Calculated properties

* FeCo5Ga2 [P4/mmm]: DFT (r2SCAN) self-consistent anisotropy field Ba at the r2SCAN level -0.9 T, dimensionless magnetic hardness calculated self-consistently with r²SCAN 0.00, upper bound on (BH)_max from self-consistent r2SCAN 0 kJ/m³, r²SCAN-calculated μ_0M_s 1.36 T
* Y2MnFeO6 [P21/c]: DFT (r2SCAN) calculated density 5.69 g/cm3, ΔE vs. competing phases 6 meV per atom
* ZrCs₂Se₃ [Cmcm]: r2SCAN+rVV10 B0 23 GPa
* Cd₂AgLi₆(12-32) slab [R-3m]: DFT (r2SCAN) vacuum work function 3.14 eV
* Mg2Sc3CrS8 [R-3m], (11-23) surface: DFT (r2SCAN) γ_surf 0.82 J m⁻²
* tetrafluorobenzoquinone [P2₁/c]: diffusion Monte Carlo on cohesion (with LDA's fixed nodes) E_coh (DMC) 5.29 eV/atom
* InBiTe(01-13) slab [P-3m1]: r2SCAN+rVV10 γ_surf 0.51 J m⁻²
* cadmium diarsenide [I4₁22]: r2SCAN+rVV10 calculated density 5.83 g/cm3, ΔE vs. competing phases -25 meV per atom, cohesive energy (E_coh) 2.62 eV/atom [observed: density = 5.88 g/cm³ (tetragonal)]
* Ho4PtGa12 [Im-3m]: DFT (r2SCAN) cell volume per atom 18.2 A^3/atom
* AlGa₂N₃ [Cmc2₁]: AFQMC on cohesion (with the RPA's size correction) AFQMC cohesive energy 5.014 eV/atom, relative correlation contribution to the cohesive energy 41 %
* monoclinic lanthanum orthotantalate [P2₁/c]: DFT (r2SCAN) B0 140 GPa
* Mn₄TmSi₂ [Cmmm]: DFT (r2SCAN) (remark: 4f moments left out) net magnetization 0.00 μB per atom
* MnNbSi [P-62m]: DFT (r2SCAN) highest magnetic moment on any atom 2.82 Bohr magnetons, saturation magnetic polarisation Js 0.00 T, absolute value of the spin polarization at EF 0.00 %, min(E_non-FM) − EFM -80 meV per magnetic atom
* RuSr₃O₆ [R-3]: r2SCAN+U calculated density 4.84 g/cm3, ΔE vs. competing phases 79 meV per atom
* Ti₄C₃Bi [R-3m]: DFT (r2SCAN) formation enthalpy -0.78 eV/atom
* sodium orthothioborate [C2/c]: r2SCAN+rVV10 B0 25 GPa
* Al₂ScCON(10-14) slab [R-3m]: DFT (r2SCAN) IP 3.88 eV
* GaFe₉ [P4/mmm]: DFT (r2SCAN) net magnetization 2.35 μB per atom
* LuNi2Ge3 [I4/mmm]: DFT (r2SCAN) cell volume per atom 15.9 A^3/atom
* Lu3Os4Si13 [Pm-3n], (110) surface: DFT (r2SCAN) γ_surf 1.45 J m⁻²
* Sc₂Ba₃S₆ [I4/mmm]: hybrid DFT (HSE06) theoretical smallest direct band-gap energy Eg,dir 1.96 eV
* NiTiAs [Pnma]: r2SCAN+rVV10 cell volume per atom 13.5 A^3/atom
* ScMn2B [Cmcm], (010) surface: DFT (r2SCAN) vacuum work function 3.48 eV
* Sc2Al [P63/mmc]: DFT (r2SCAN) (remark: the magnetic order is undecided) highest magnetic moment on any atom 0.32 Bohr magnetons, saturation magnetic polarisation Js 0.14 T, absolute value of the spin polarization at EF 53 %, min(E_non-FM) − EFM 4 meV per magnetic atom
* NiMg₃O₄ [R-3m], start: r²SCAN: G₀W₀@r2SCAN fundamental gap from single-shot GW on top of r²SCAN 5.44 eV, minimum spin-conserving direct band gap (r2SCAN+G0W0) 5.61 eV, spin splitting of the conduction band edge (r2SCAN+G0W0) 0.08 eV, valence band edge spin splitting (G0W0 on r2SCAN) 0.20 eV
* NiLuC₂ [Amm2]: DFT (r2SCAN) formation enthalpy -0.41 eV/atom
* CuMnGaS3 [Cm]: DFT (r2SCAN) cell volume per atom 19.5 A^3/atom
* Ge5Te6 [R-3m]: DFT (r2SCAN) cell volume per atom 27.8 A^3/atom
* chromium dinitride(10-11) slab [P6₃/mmc], spin-restricted: DFT (r2SCAN) vacuum work function 4.36 eV
* Co₁₂CaB₆ [R-3m], spin-restricted: DFT (r2SCAN) rigidity modulus 123 GPa, modulus of elasticity in tension 313 GPa
* MgCl₆ [P-1]: DFT (r2SCAN) calculated density 2.18 g/cm3, ΔE vs. competing phases 56 meV per atom, cohesive energy (E_coh) 2.29 eV/atom
* IrCaNaH₆ [F-43m]: DFT (r2SCAN) net magnetization 0.00 μB per atom